GeBiTe2 [R-3m]
functional: PET-OMAD-S (machine-learned potential)
remark: doubtful: it relaxed to a cell whose proportions differ from the given one's by over 8%
V/N: 28.7 Å³/atom

O6Sr2TiZr [P4/mmm, no. 123]
functional: rigid-ion Morse (force field)
V/N: 13.2 Å³/atom

HfSSe [P3m1, no. 156], -3% (0001) biaxial strain
functional: DFT (LDA)
V/N: 20.9 Å³/atom

Si4TaTi2V [Pmmm, no. 47]
functional: PET-OMAD-S (machine-learned potential)
V/N: 14.2 Å³/atom